DFT results

## BaPt2BAs (I4mm)
HSEsol results
volume per atom: 19 Å^3/atom